Calculated properties

Calculations on monoclinic Au4 Ti1 (space group C2/m) with PET-MAD-S 1.6 (machine-learned potential) yield an energy relative to the I4/m structure of 52.97 meV/atom.